Computed values

DFT-r2SCAN predicts that CaLaAuSn (F-43m) has a bulk modulus of 56 GPa.
r2SCAN+U predicts that Li2NiMnTi2O8 (C2/m) has a field gradient Vzz (Li) of 0.033 ×10²¹ V/m², a field gradient's asymmetry (Li) of 0.84, a quadrupole coupling size (Li) of 0.032 MHz, a highest NQR line (Li) of 0.018 MHz, a field gradient Vzz (Ni) of -0.54 ×10²¹ V/m² and a field gradient's asymmetry (Ni) of 0.35.
r2SCAN+rVV10 predicts that AsP5 (Cm) has a gap slope with pressure of -121 meV/GPa, a calculated gap slope with log volume of 2.84 eV, a calculated least direct gap slope with log volume of 2.63 eV and a hydrostatic bulk modulus of 23.5 GPa.
DFT-r2SCAN gives scandium palladium silicide (Sc6Pd5Si) (Cmmm) an interband ε2 (3 eV) of 5.7 and an interband ε2 (5 eV) of 14.
DFT-r2SCAN predicts that sodium orthotitanate (Na4TiO4) (P-1) has a gap slope with pressure of 62.4 meV/GPa, a calculated gap slope with log volume of -3.60 eV, a calculated least direct gap slope with log volume of -3.66 eV and a hydrostatic bulk modulus of 57.8 GPa.
DFT-r2SCAN gives intermetallic ZrNiRhGa (I-4m2) a states at the Fermi level per eV per atom of its element (Zr 4d) of 0.23, a states at the Fermi level per eV per atom of its element (Ni 3d) of 0.24, a states at the Fermi level per eV per atom of its element (Rh 4d) of 0.16, a states at the Fermi level per eV per atom of its element (Ga 4s) of 0.004 and a states at the Fermi level per eV per atom of its element (Ga 4p) of 0.18.
DFT-r2SCAN predicts that yttrium germanide (YGe) (I41/amd) has a states at the Fermi level per eV per atom of its element (Y 4d) of 0.91, a states at the Fermi level per eV per atom of its element (Ge 4s) of 0.021 and a states at the Fermi level per eV per atom of its element (Ge 4p) of 0.30.
DFT-HSE06 gives thallium cerium samarium sulfide (Tl2CeSmS4) (P2/m) (remark: 4f levels left out) a calculated least direct gap of 2.46 eV.
DFT-r2SCAN predicts that Ti2Ir (Cmcm) has a plasma frequency of 3.50 eV, a rms Fermi velocity of 3.51 ×10⁵ m/s, a resistivity times mean free path of 14.6 ×10⁻¹⁶ Ω m², a lowest plasma frequency of 2.54 eV, a highest plasma frequency of 3.93 eV and a resistivity times mean free path along best axis of 11.2 ×10⁻¹⁶ Ω m².
DFT-r2SCAN gives strontium aluminum ruthenium oxide (SrAlRuO6) (P312) a net magnetic moment of 0.0 μB per atom.
DFT-r2SCAN gives intermetallic Ba6RhIn2 (P21/c) a log moment slope with log volume of 0.85 and a hydrostatic bulk modulus of 13.9 GPa.
DFT-r2SCAN predicts that barium silver sulfide (BaAg2S2) (I4/mmm) has an energy above hull of 44 meV/atom, a cohesive energy of 3.77 eV/atom and a density of 6.09 g/cm³.